Simulation summary

| Crystal | Symmetry | measured | Functional | Result |
|---|---|---|---|---|
| tetragonal Cu2BeSnS4 | I-42m, no. 121 | - | Boltzmann equation in r²SCAN | wave-like tunneling fraction of the lattice thermal conductivity at room temperature from the Boltzmann transport equation with r2SCAN 1.85 %; κph anisotropy ratio (max/min, 300 K, r2SCAN-BTE) 1.07; lowest directional κL at room temperature (r2SCAN, phonon BTE) 6.87 W/(m K); average phonon linewidth-to-frequency ratio at room temperature from the Boltzmann transport equation with r2SCAN 2.26 %; orientationally averaged κ_lat at room temperature from r2SCAN 7.2 W/(m K) |
| MnGa2Se4 | I-4 | - | Boltzmann equation in r²SCAN | wave-like tunneling fraction of the lattice thermal conductivity at room temperature from the Boltzmann transport equation with r2SCAN 0.90 %; average phonon linewidth-to-frequency ratio at room temperature from the Boltzmann transport equation with r2SCAN 0.85 % |
| hexagonal lutetium scandate | P6_3cm, no. 185 | LuScO3 (cubic sesquioxide, Ia-3): thermal conductivity = 3.9 W/(m K) (single crystal, undoped) | Boltzmann equation in r²SCAN | wave-like tunneling fraction of the lattice thermal conductivity at room temperature from the Boltzmann transport equation with r2SCAN 7.40 %; κph anisotropy ratio (max/min, 300 K, r2SCAN-BTE) 1.17; lowest directional κL at room temperature (r2SCAN, phonon BTE) 8.13 W/(m K); average phonon linewidth-to-frequency ratio at room temperature from the Boltzmann transport equation with r2SCAN 1.99 %; orientationally averaged κ_lat at room temperature from r2SCAN 9 W/(m K) |
| trigonal BaMg2Cl6 | P-31m, no. 162 | - | Boltzmann equation in r²SCAN | wave-like tunneling fraction of the lattice thermal conductivity at room temperature from the Boltzmann transport equation with r2SCAN 20.90 %; κph anisotropy ratio (max/min, 300 K, r2SCAN-BTE) 1.54; lowest directional κL at room temperature (r2SCAN, phonon BTE) 0.86 W/(m K); average phonon linewidth-to-frequency ratio at room temperature from the Boltzmann transport equation with r2SCAN 5.66 %; orientationally averaged κ_lat at room temperature from r2SCAN 1.17 W/(m K) |
| orthorhombic Y3AlSe6 | Cmc2_1, no. 36 | - | Boltzmann equation in r²SCAN | wave-like tunneling fraction of the lattice thermal conductivity at room temperature from the Boltzmann transport equation with r2SCAN 10.00 %; κph anisotropy ratio (max/min, 300 K, r2SCAN-BTE) 1.49; lowest directional κL at room temperature (r2SCAN, phonon BTE) 1.65 W/(m K); average phonon linewidth-to-frequency ratio at room temperature from the Boltzmann transport equation with r2SCAN 1.40 %; orientationally averaged κ_lat at room temperature from r2SCAN 2.1 W/(m K) |
| monoclinic Ba2CaUO6 | P2_1/c, no. 14 | - | Boltzmann equation in r²SCAN | wave-like tunneling fraction of the lattice thermal conductivity at room temperature from the Boltzmann transport equation with r2SCAN 24.27 %; κph anisotropy ratio (max/min, 300 K, r2SCAN-BTE) 1.16; lowest directional κL at room temperature (r2SCAN, phonon BTE) 1.39 W/(m K); r2SCAN average phonon linewidth-to-frequency ratio at room temperature 4.4 %; Tr(κL)/3 at room temperature from DFT (r2SCAN) and the Boltzmann transport equation 1.51 W/(m K) |
| monoclinic gadolinium oxide | C2/m, no. 12 | - | Boltzmann equation in r²SCAN | wave-like tunneling fraction of the lattice thermal conductivity at room temperature from the Boltzmann transport equation with r2SCAN 16.80 %; average phonon linewidth-to-frequency ratio at room temperature from the Boltzmann transport equation with r2SCAN 5.06 % |
| monoclinic Sc2GeTe4 | C2/m, no. 12 | - | Boltzmann equation in r²SCAN+rVV10 | wave-like tunneling fraction of the lattice thermal conductivity at room temperature from the Boltzmann transport equation with r2SCAN 14.44 %; κph anisotropy ratio (max/min, 300 K, r2SCAN-BTE) 1.30; lowest directional κL at room temperature (r2SCAN, phonon BTE) 1.05 W/(m K); average phonon linewidth-to-frequency ratio at room temperature from the Boltzmann transport equation with r2SCAN 4.21 %; average κ_lat (r2SCAN+vdW, 300 K) 1.17 W/(m K) |
| rhombohedral ordered Mg0.5Hg0.5O | R-3m, no. 166 | - | Boltzmann equation in r²SCAN | wave-like tunneling fraction of the lattice thermal conductivity at room temperature from the Boltzmann transport equation with r2SCAN 0.98 %; κph anisotropy ratio (max/min, 300 K, r2SCAN-BTE) 1.60; lowest directional κL at room temperature (r2SCAN, phonon BTE) 18.18 W/(m K); average phonon linewidth-to-frequency ratio at room temperature from the Boltzmann transport equation with r2SCAN 2.01 %; orientationally averaged κ_lat at room temperature from r2SCAN 21.82 W/(m K) |
| tetragonal ordered Mg0.25Zn0.75Te | I-42m, no. 121 | - | Boltzmann equation in r²SCAN | wave-like tunneling fraction of the lattice thermal conductivity at room temperature from the Boltzmann transport equation with r2SCAN 0.85 %; κph anisotropy ratio (max/min, 300 K, r2SCAN-BTE) 1.06; lowest directional κL at room temperature (r2SCAN, phonon BTE) 12.04 W/(m K); average phonon linewidth-to-frequency ratio at room temperature from the Boltzmann transport equation with r2SCAN 0.99 %; Tr(κL)/3 at room temperature from DFT (r2SCAN) and the Boltzmann transport equation 12.52 W/(m K); direction-averaged κL (r2SCAN, 300 K, 20 nm grains) 1.99 W/(m K) |
| rhombohedral CrSnSe3 | R-3, no. 148 | - | Boltzmann equation in r²SCAN+rVV10 | wave-like tunneling fraction of the lattice thermal conductivity at room temperature from the Boltzmann transport equation with r2SCAN 2.00 %; r2SCAN+vdW average phonon linewidth-to-frequency ratio at room temperature 1.2 % |
| kyanite (Al2SiO5) | P-1 | thermal conductivity = 14.2 W/(m K) (kyanite, polycrystal, 298 K) | Boltzmann equation in r²SCAN | wave-like tunneling fraction of the lattice thermal conductivity at room temperature from the Boltzmann transport equation with r2SCAN 3.57 %; κph anisotropy ratio (max/min, 300 K, r2SCAN-BTE) 1.24; lowest directional κL at room temperature (r2SCAN, phonon BTE) 21.49 W/(m K); average phonon linewidth-to-frequency ratio at room temperature from the Boltzmann transport equation with r2SCAN 0.77 %; Tr(κL)/3 at room temperature from DFT (r2SCAN) and the Boltzmann transport equation 23.46 W/(m K); direction-averaged κL (r2SCAN, 300 K, 20 nm grains) 6.74 W/(m K) |
| tetragonal ordered Ga0.5Al0.5Sb | P-4m2, no. 115 | - | Boltzmann equation in r²SCAN+rVV10 | wave-like tunneling fraction of the lattice thermal conductivity at room temperature from the Boltzmann transport equation with r2SCAN 0.00 %; κph anisotropy ratio (max/min, 300 K, r2SCAN-BTE) 1.11; lowest directional κL at room temperature (r2SCAN, phonon BTE) 38.91 W/(m K); average phonon linewidth-to-frequency ratio at room temperature from the Boltzmann transport equation with r2SCAN 0.40 %; Tr(κL)/3 at room temperature from DFT (r2SCAN) and the Boltzmann transport equation 41.86 W/(m K) |
| GeSeS | P21/c | - | Boltzmann equation in r²SCAN+rVV10 | wave-like tunneling fraction of the lattice thermal conductivity at room temperature from the Boltzmann transport equation with r2SCAN 2.70 %; κph anisotropy ratio (max/min, 300 K, r2SCAN-BTE) 3.71; lowest directional κL at room temperature (r2SCAN, phonon BTE) 1.11 W/(m K); average phonon linewidth-to-frequency ratio at room temperature from the Boltzmann transport equation with r2SCAN 1.04 %; average κ_lat (r2SCAN+vdW, 300 K) 2.5 W/(m K) |
| triclinic Sc4Ti3O12 | P-1, no. 2 | - | Boltzmann equation in r²SCAN | wave-like tunneling fraction of the lattice thermal conductivity at room temperature from the Boltzmann transport equation with r2SCAN 30.54 %; κph anisotropy ratio (max/min, 300 K, r2SCAN-BTE) 1.31; lowest directional κL at room temperature (r2SCAN, phonon BTE) 3.02 W/(m K); average phonon linewidth-to-frequency ratio at room temperature from the Boltzmann transport equation with r2SCAN 4.67 %; Tr(κL)/3 at room temperature from DFT (r2SCAN) and the Boltzmann transport equation 3.42 W/(m K); direction-averaged κL (r2SCAN, 300 K, 20 nm grains) 2.41 W/(m K) |
| CeTh3O8 | R-3m | - | Boltzmann equation in r²SCAN | wave-like tunneling fraction of the lattice thermal conductivity at room temperature from the Boltzmann transport equation with r2SCAN 8.65 %; κph anisotropy ratio (max/min, 300 K, r2SCAN-BTE) 1.12; lowest directional κL at room temperature (r2SCAN, phonon BTE) 9.32 W/(m K); average phonon linewidth-to-frequency ratio at room temperature from the Boltzmann transport equation with r2SCAN 2.17 %; orientationally averaged κ_lat at room temperature from r2SCAN 10.08 W/(m K) |
| cubic ordered Ba0.25Sr0.75O | Pm-3m, no. 221 | - | Boltzmann equation in r²SCAN | wave-like tunneling fraction of the lattice thermal conductivity at room temperature from the Boltzmann transport equation with r2SCAN 8.00 %; κph anisotropy ratio (max/min, 300 K, r2SCAN-BTE) 1.00; lowest directional κL at room temperature (r2SCAN, phonon BTE) 4.03 W/(m K); average phonon linewidth-to-frequency ratio at room temperature from the Boltzmann transport equation with r2SCAN 5.80 %; Tr(κL)/3 at room temperature from DFT (r2SCAN) and the Boltzmann transport equation 4.03 W/(m K); direction-averaged κL (r2SCAN, 300 K, 20 nm grains) 2 W/(m K) |
| monoclinic InGa2Sb3 | Cc, no. 9 | - | Boltzmann equation in r²SCAN+rVV10 | wave-like tunneling fraction of the lattice thermal conductivity at room temperature from the Boltzmann transport equation with r2SCAN 0.86 %; κph anisotropy ratio (max/min, 300 K, r2SCAN-BTE) 1.13; lowest directional κL at room temperature (r2SCAN, phonon BTE) 12.56 W/(m K); average phonon linewidth-to-frequency ratio at room temperature from the Boltzmann transport equation with r2SCAN 0.65 %; Tr(κL)/3 at room temperature from DFT (r2SCAN) and the Boltzmann transport equation 13.33 W/(m K) |
| BeGeN2 | Pna21 | - | Boltzmann equation in r²SCAN | wave-like tunneling fraction of the lattice thermal conductivity at room temperature from the Boltzmann transport equation with r2SCAN 0.22 %; κph anisotropy ratio (max/min, 300 K, r2SCAN-BTE) 1.06; lowest directional κL at room temperature (r2SCAN, phonon BTE) 65.23 W/(m K); average phonon linewidth-to-frequency ratio at room temperature from the Boltzmann transport equation with r2SCAN 0.24 %; Tr(κL)/3 at room temperature from DFT (r2SCAN) and the Boltzmann transport equation 67.24 W/(m K) |
| tetragonal HgBeTe2 | I-42d, no. 122 | - | Boltzmann equation in r²SCAN | wave-like tunneling fraction of the lattice thermal conductivity at room temperature from the Boltzmann transport equation with r2SCAN 5.32 %; κph anisotropy ratio (max/min, 300 K, r2SCAN-BTE) 1.17; lowest directional κL at room temperature (r2SCAN, phonon BTE) 1.47 W/(m K); average phonon linewidth-to-frequency ratio at room temperature from the Boltzmann transport equation with r2SCAN 2.49 %; orientationally averaged κ_lat at room temperature from r2SCAN 1.6 W/(m K) |
| orthorhombic RbSn3As3 | Pnma, no. 62 | - | Boltzmann equation in r²SCAN | wave-like tunneling fraction of the lattice thermal conductivity at room temperature from the Boltzmann transport equation with r2SCAN 5.73 %; κph anisotropy ratio (max/min, 300 K, r2SCAN-BTE) 12.67; lowest directional κL at room temperature (r2SCAN, phonon BTE) 0.24 W/(m K); average phonon linewidth-to-frequency ratio at room temperature from the Boltzmann transport equation with r2SCAN 1.26 %; orientationally averaged κ_lat at room temperature from r2SCAN 1.3 W/(m K) |
| Y4Hf3O12 | P-1 | - | Boltzmann equation in r²SCAN | wave-like tunneling fraction of the lattice thermal conductivity at room temperature from the Boltzmann transport equation with r2SCAN 7.24 %; κph anisotropy ratio (max/min, 300 K, r2SCAN-BTE) 1.43; lowest directional κL at room temperature (r2SCAN, phonon BTE) 5.41 W/(m K); average phonon linewidth-to-frequency ratio at room temperature from the Boltzmann transport equation with r2SCAN 1.92 %; Tr(κL)/3 at room temperature from DFT (r2SCAN) and the Boltzmann transport equation 6.42 W/(m K); direction-averaged κL (r2SCAN, 300 K, 20 nm grains) 2.46 W/(m K) |
| tetragonal ordered In0.5Al0.5Sb | P-4m2, no. 115 | - | Boltzmann equation in r²SCAN | wave-like tunneling fraction of the lattice thermal conductivity at room temperature from the Boltzmann transport equation with r2SCAN 0.21 %; κph anisotropy ratio (max/min, 300 K, r2SCAN-BTE) 1.29; lowest directional κL at room temperature (r2SCAN, phonon BTE) 14.25 W/(m K); average phonon linewidth-to-frequency ratio at room temperature from the Boltzmann transport equation with r2SCAN 0.51 %; orientationally averaged κ_lat at room temperature from r2SCAN 17.0 W/(m K) |
| TbSbO4 | P-1 | - | Boltzmann equation in r²SCAN | wave-like tunneling fraction of the lattice thermal conductivity at room temperature from the Boltzmann transport equation with r2SCAN 6.89 %; κph anisotropy ratio (max/min, 300 K, r2SCAN-BTE) 1.55; r2SCAN phonon thermal conductivity κph in the direction of poorest heat conduction at room temperature 3.95 W/(m K); average phonon linewidth-to-frequency ratio at room temperature from the Boltzmann transport equation with r2SCAN 1.51 %; Tr(κL)/3 at room temperature from DFT (r2SCAN) and the Boltzmann transport equation 5.37 W/(m K) |
| tetragonal Ba2AgScO4 | P4/mmm, no. 123 | - | Boltzmann equation in r²SCAN | wave-like tunneling fraction of the lattice thermal conductivity at room temperature from the Boltzmann transport equation with r2SCAN 7.59 %; κph anisotropy ratio (max/min, 300 K, r2SCAN-BTE) 1.50; lowest directional κL at room temperature (r2SCAN, phonon BTE) 2.53 W/(m K); average phonon linewidth-to-frequency ratio at room temperature from the Boltzmann transport equation with r2SCAN 4.75 %; Tr(κL)/3 at room temperature from DFT (r2SCAN) and the Boltzmann transport equation 3.38 W/(m K) |
| B20 osmium monosilicide | - | - | Boltzmann equation in r²SCAN | wave-like tunneling fraction of the lattice thermal conductivity at room temperature from the Boltzmann transport equation with r2SCAN 0.46 %; κph anisotropy ratio (max/min, 300 K, r2SCAN-BTE) 1.00; lowest directional κL at room temperature (r2SCAN, phonon BTE) 18.01 W/(m K); average phonon linewidth-to-frequency ratio at room temperature from the Boltzmann transport equation with r2SCAN 0.48 %; orientationally averaged κ_lat at room temperature from r2SCAN 18.01 W/(m K) |
| orthorhombic CuInTeS | I2_12_12_1, no. 24 | - | Boltzmann equation in r²SCAN+rVV10 | wave-like tunneling fraction of the lattice thermal conductivity at room temperature from the Boltzmann transport equation with r2SCAN 1.45 %; κph anisotropy ratio (max/min, 300 K, r2SCAN-BTE) 1.33; lowest directional κL at room temperature (r2SCAN, phonon BTE) 4.57 W/(m K); r2SCAN+vdW average phonon linewidth-to-frequency ratio at room temperature 1.9 %; Tr(κL)/3 at room temperature from DFT (r2SCAN) and the Boltzmann transport equation 5.48 W/(m K) |
| orthorhombic barium digermanate | Cmce, no. 64 | - | Boltzmann equation in r²SCAN | wave-like tunneling fraction of the lattice thermal conductivity at room temperature from the Boltzmann transport equation with r2SCAN 6.64 %; r2SCAN phonon thermal conductivity κph in the direction of poorest heat conduction at room temperature 2.49 W/(m K); average phonon linewidth-to-frequency ratio at room temperature from the Boltzmann transport equation with r2SCAN 1.74 %; Tr(κL)/3 at room temperature from DFT (r2SCAN) and the Boltzmann transport equation 4.80 W/(m K) |
| tetragonal SrCu2O2 | I4_1/amd, no. 141 | - | Boltzmann equation in r²SCAN | wave-like tunneling fraction of the lattice thermal conductivity at room temperature from the Boltzmann transport equation with r2SCAN 13.31 %; κph anisotropy ratio (max/min, 300 K, r2SCAN-BTE) 1.09; lowest directional κL at room temperature (r2SCAN, phonon BTE) 2.45 W/(m K); average phonon linewidth-to-frequency ratio at room temperature from the Boltzmann transport equation with r2SCAN 5.58 %; orientationally averaged κ_lat at room temperature from r2SCAN 2.52 W/(m K) |
| monoclinic CuPt2S4 | P2/m, no. 10 | - | Boltzmann equation in r²SCAN | wave-like tunneling fraction of the lattice thermal conductivity at room temperature from the Boltzmann transport equation with r2SCAN 1.51 %; κph anisotropy ratio (max/min, 300 K, r2SCAN-BTE) 1.46; lowest directional κL at room temperature (r2SCAN, phonon BTE) 8.04 W/(m K); average phonon linewidth-to-frequency ratio at room temperature from the Boltzmann transport equation with r2SCAN 1.12 % |
| orthorhombic Cu2GeTe2S | Cmc2_1, no. 36 | - | Boltzmann equation in r²SCAN | wave-like tunneling fraction of the lattice thermal conductivity at room temperature from the Boltzmann transport equation with r2SCAN 2.44 %; r2SCAN average phonon linewidth-to-frequency ratio at room temperature 2.4 % |
| monoclinic zirconium tungstate | C2/m, no. 12 | ZrW2O8 (P213): thermal conductivity = 0.8 W/(m K) (298 K) | Boltzmann equation in r²SCAN+rVV10 | wave-like tunneling fraction of the lattice thermal conductivity at room temperature from the Boltzmann transport equation with r2SCAN 10.87 %; κph anisotropy ratio (max/min, 300 K, r2SCAN-BTE) 2.25; lowest directional κL at room temperature (r2SCAN, phonon BTE) 1.92 W/(m K); average phonon linewidth-to-frequency ratio at room temperature from the Boltzmann transport equation with r2SCAN 3.66 %; average κ_lat (r2SCAN+vdW, 300 K) 3.49 W/(m K) |